SnPtS4 in P-3m1 / r2SCAN+D3(BJ) / lattice parameter a 3.600 Å / cell parameter along the c axis 22.08 Å
M-type GdTaO4 in C2/c, Lu substituting for Gd, 1 in 4 / DFT-PBEsol / lattice parameter a 6.966 Å / cell parameter along the b axis 10.96 Å / cell parameter along the c axis 5.051 Å / mean distance between the dopant and its 8 nearest neighbours 2.330 Å / ΔV_atom/V_atom -1.452 %
Sr2CaPbS4 in P2/m, no. 10, Al at the Pb position, 25% Al / DFT-r2SCAN / lattice parameter a 7.221 Å / cell parameter along the b axis 4.168 Å / cell parameter along the c axis 7.260 Å / mean distance between the dopant and its 6 nearest neighbours 2.773 Å / ΔV_atom/V_atom -2.218 %
Hf3CrAl2C2 in P3m1, no. 156, N at the C position (next to 3 Cr and 3 Hf), 1 in 8 / DFT-r2SCAN / lattice parameter a 3.198 Å / cell parameter along the c axis 13.91 Å / mean distance between the dopant and its 6 nearest neighbours 2.156 Å / ΔV_atom/V_atom -0.381 %